Q: What does DFT-PBEsol give for orthorhombic perovskite LaGaO3?
A: The average nearest-neighbor distance around Ga (CN = 6) is 1.983 Å.

Q: What does DFT-r2SCAN give for LuGaNb2O8 (Cm)?
A: The average nearest-neighbor distance around Ga (CN = 6) is 2.046 Å and the average nearest-neighbor distance around Lu (CN = 6) is 2.173 Å.

Q: What does DFT-r2SCAN give for GaSbO4 (P2/c)?
A: The average nearest-neighbor distance around Ga (CN = 6) is 1.982 Å.

Task: estimate the DFT-r2SCAN result for GaFeN8 (P-1).
Answer: average nearest-neighbor distance around Ga (CN = 6) 2.050 Å

Task: estimate the DFT-HSE06 result for GaBiS3 (P21/m).
Answer: average nearest-neighbor distance around Ga (CN = 6) 2.473 Å

Task: estimate the DFT-HSE06 result for Ag2Ga2GeO6 (C2/m).
Answer: average nearest-neighbor distance around Ga (CN = 6) 1.994 Å